Calculated properties

At the r2SCAN ΔSCF on r2SCAN+rVV10 geometries level, a surface Al atom (bonded to 6 Al, and to Cl and W of the adsorbate; 0.4 Å above the adsorbate-free surface's top heavy atom; one of 2 alike) beside intact adsorbed WCl5 on clean Al(111) surface (coverage 0.91 per nm²) (remark: its lab check passed, but had no case like this; may be in another magnetic state) shows a BE(Al 2p3/2) relative to the Fermi edge with single-line experimental calibration of 72.60 eV, an Al 2p3/2 CLS relative to the substrate component of -0.05 eV, an Al 2p3/2 initial-state shift vs. the substrate line of 0.13 eV and a final-state contribution to the Al 2p3/2 core-level shift relative to the substrate peak of -0.18 eV.

According to r2SCAN ΔSCF on r2SCAN+rVV10 geometries, a surface Al atom (bonded to 4 O; 2.4 Å below the adsorbate-free surface's top heavy atom) beside intact adsorbed BCl3 on Al₂O₃ (amorphous, bare surface) (coverage 0.90 per nm²) (remark: its lab check passed, but had no case like this; one small patch, and a learned potential made the glass; its calibration, in a metal, may not carry over; at best metastable, as a reacted form is lower; a bond of the surface opens) has an Al 2p3/2 binding energy (referenced to the vacuum level of the adsorbate-free surface, calibrated to one measured line) of 80.22 eV.